First-principles data

compound & space group & case & method & remark & effective mass of electrons [m0] & expt. \\
\hline
rhombohedral Ga1 In1 N5 Y3 & #160 & - & PBE & - & 0.43 & - \\
trigonal Ga2 In2 S1 Se3 & #156 & - & r²SCAN & - & 0.13 & - \\
tetragonal Al2 Bi1 La1 O6 & #121 & under an applied pressure of 1.5 GPa & r²SCAN & - & 0.31 & - \\
monoclinic Ge2 Hf1 N8 Si3 & #5 & (001) plane strained biaxially by -3%, remaining dimensions unchanged & r²SCAN & - & 0.51 & - \\
orthorhombic Be3 Cd1 Hg1 Se5 & #44 & uniaxial [100] strain of +2.4% & vdW-DF2 & - & 0.15 & - \\
orthorhombic Ge2 O6 Ti1 & #21 & - & PBEsol & - & 1.92 & - \\
Ba2CaWO6 & Fm-3m & +0.8% biaxial strain in the (001) plane & PBEsol & doubtful & 0.81 & - \\
orthorhombic Nb1 O6 Pb2 Sc1 & #25 & - & rev-vdW-DF2 & doubtful & 0.94 & - \\
rhombohedral ordered CdI1.5Cl0.5 & #166 & +0.8% isotropic strain within the (0001) plane & r2SCAN+D3(BJ) & - & 0.45 & - \\
tetragonal O6 Pb1 Sr2 Zr1 & #99 & - & PBE & - & 0.25 & - \\
B3N2P & Imm2 & +0.8% uniaxial strain along [100] & PBE & - & 0.33 & - \\
wurtzite CuCl & - & +1.6% [1-100] uniaxial strain, lateral dimensions fixed & revPBE & - & 0.29 & unstrained CuCl (phase not stated): electron mass = 0.43 m_e (derived from exciton-electron collision model and exciton reduced mass 0.39, H-band luminescence shift) \\
monoclinic Hf2 O8 Ti1 V1 & #8 & uniaxial [001] strain of -2.25% & r²SCAN & doubtful & 4.02 & - \\
Pb2ZrTiO6 & Pmm2 & -0.75% biaxial strain in the (100) plane & PBE & doubtful & 0.33 & - \\
Pb2MoO5 & C2/m & -2% uniaxial strain along [010] & PBE & doubtful & 1.14 & - \\
BaSrTi2O6 & P4/mmm & - & PBEsol & - & 0.55 & - \\
tetragonal O3 Pb1 Zr1 & #87 & - & PBE & - & 0.42 & - \\
tetragonal Cd1 Mg1 O3 Sn1 & #99 & - & r²SCAN & - & 0.38 & - \\
Ba2In2O5 & Ima2 & -1% uniaxial strain along [100] & WC & - & 0.25 & - \\
monoclinic Cd1 O6 Zn5 & #8 & +2% [100] uniaxial strain, lateral dimensions fixed & PBE & - & 0.09 & - \\
SnSi4C5 & R3m & - & GFN1-xTB (tight binding) & - & 0.60 & - \\
tetragonal ordered Hf0.75Zr0.25O2 & #121 & uniaxial [001] strain of -1% & PBEsol & - & 0.79 & - \\
Sc2In2GaN5 & R3m & -0.75% biaxial strain in the (0001) plane & TPSS & - & 0.50 & - \\
Al2TaNbO8 & Cm & - & PBEsol & - & 1.51 & - \\